Simulation summary

* the reaction cyclo[CCCH2CH2CHCHCHCH2]* → cyclo[CCCH2CH2CCHCHCH2]* + H* on Rh(211): optB88-vdW//rev-vdW-DF2 (remark: not checked against measurements) Δ$_r$E for separately adsorbed species 0.42 eV
* sapphire (Al$_2$O$_3$), complex of an Al-site vacancy and N substituting for O, most favourable atomic arrangement for each defect charge: DD-r2SCAN (remark: the supercell may bias an open shell's anisotropy; not checked against measurements) formation energy shift per percent of tensile biaxial (001) strain, q = -1, at E$_F$ = E$_V$ -211 meV/%, rate of change of the formation energy with uniaxial-stress tensile strain along [100], q = -1, Fermi energy at the valence band edge, lowest value over orientations -109 meV/%, strain coefficient of the formation energy (tension positive) for uniaxial loading along [100] with free lateral relaxation, most positive over orientations, charge -1, Fermi level at E$_V$ -12 meV/%
* SiCl$_4$ at the β-Si$_3$N$_4$(0001) surface with Cl and NH densities of 6.0 and 6.0 per nm², adsorbed as the whole molecule, 0.67 per square nanometre: ωB97M-V//r2SCAN+rVV10 (remark: not checked against measurements) E$_{ad}$ (negative values indicate attraction to the surface) -0.36 eV
* bare Ru(0001), reaction [C4H9N]H* + HfCl4 → [C4H9N]HfCl3* + HCl at a full inhibitor layer of butylamine (bound by BuNH2 → C4H10N* + ½ H2; 2.5 per nm²), 1.57 nm² cell: optB88-vdW//r2SCAN+rVV10 (remark: not checked against measurements; the separated products may be too high) ΔE$_{rxn}$ (separated reactants → separated products) 1.14 eV